According to r2SCAN, In6IrO12 (R-3, No. 148) (at T = 300 K) has a phonon frequency below which 50% of the heat is carried for a grain size of 100 nm of 60 cm-1 and a phonon frequency below which 90% of the heat is carried for a grain size of 100 nm of 213 cm-1.